Simulation summary

compound; system; method; remark; log10 of the equilibrium fractional coverage by the intact molecule, ignoring reactions (250 °C)
amorphous SiO₂ surface with an OH density of 4.1 nm⁻²; "bis(ethylcyclopentadienyl)ruthenium adsorbed on a full inhibitor layer of butyl(dimethylamino)dimethylsilane (bound by SiMe2(nBu)(NMe2) + H* → SiC6H15* + C2H7N; 2.1 per nm²), less one molecule per cell,, 1.45 nm² periodic slab, gas held at 10 Pa"; transition-state theory on r2SCAN+rVV10; "not checked against measurements; one patch of a glass that a learned potential made; the slab has a lower form; with estimated vibrations"; -4.4